First-principles data

BiSc₃Se₃Te₃, 2D form by r²SCAN (remark: doubtful) => E_vac − E_CBM 4.9 eV
titanium orthosilicate (P6̄m2, #187), uniaxial [11̄00] strain of +3% by LDA (remark: doubtful) => effective mass of electrons 6.78 m_0
BaCd₄Si₄Sr (Cm, #8), +3% biaxial (001) strain at constant perpendicular cell length by PET-OMat-S (machine-learned potential) => E_strained − E_unstrained 14.80 meV/atom, avg. in-plane stress (+ = tension) 3.077 GPa
ScInGa2O6 (R3), -1.5% biaxial strain in the (0001) plane by GGA-PBEsol => E_strained − E_unstrained 6.324 meV/atom, avg. in-plane stress (+ = tension) -6.047 GPa
As₂K₂PbZn (P6̄m2, #187), same cell size and shape as K₂HgZnAs₂ by HSEsol => calculated energy band gap 0.0 eV
cadmium sulfide (P6₃mc, #186), same cell size and shape as CdSe by GGA-PBEsol => mean nearest-neighbor separation 2.634 Å, average distance from the S site to its 4 nearest neighbors 2.637 Å
GeSiSn₂ (Pmm2, #25) by GGA-PBE (remark: doubtful) => mean density of states in a window of roughly ±0.2 eV centred on EF 0.072 states/eV per atom
MoSe₄W, 2D form by HSE06@PBE => calculated energy band gap 2.1 eV
Sb₂SiZn (P4/mmm, #123) by MACE-MPA-0 (machine-learned potential) (remark: doubtful: it relaxed to a cell whose proportions differ from the given one's by over 8%) => wavenumber of the lowest-lying optical phonon at the Brillouin zone centre (negative if imaginary) -25.12 1/cm
Mo₂P₅Re₂Ta (Amm2, #38), pressure: 7.5 GPa by GGA-PBEsol => mean density of states in a window of roughly ±0.2 eV centred on EF 0.494 states/eV per atom
CNNb₂ (P4/nmm, #129), uniaxial [001] strain of +3% by AM05 => mean density of states in a window of roughly ±0.2 eV centred on EF 0.454 states/eV per atom
Cu₃HfO₄ (P2/m, #10), pressure: 1.5 GPa by r²SCAN => net spin moment 0.1 μ_B/atom